Simulation summary

* iridium trifluoride (space group C2/m, #12): r2SCAN+rVV10 electron mass within layers 1.9 m_e, electron density of states mass 3.8 m_e, effective density of conduction states at 300 K 1.9e+20 per cm³, distance to the next conduction band 0.31 eV, hole mass 6.1 m_e, hole mass within layers 12 m_e
* TaMoCo (space group Ima2, #46): r2SCAN meta-GGA interband ε2 (0.5 eV) 91, interband ε2 (0.75 eV) 59, interband ε2 (1 eV) 46, interband ε2 (1.25 eV) 42, interband ε2 (1.5 eV) 41, interband ε2 (2 eV) 37
* AcTcPO (space group P4/nmm, #129): r2SCAN meta-GGA magnetisation 0.050 T, spin polarisation at Fermi level -26 %
* La2Ni3PtSn4 (space group P-4m2, #115): r2SCAN meta-GGA plasma frequency 4.32 eV, rms Fermi velocity 4.97 ×10⁵ m/s, resistivity times mean free path 13.8 ×10⁻¹⁶ Ω m², lowest plasma frequency 3.80 eV, highest plasma frequency 4.56 eV, resistivity times mean free path along best axis 12.3 ×10⁻¹⁶ Ω m²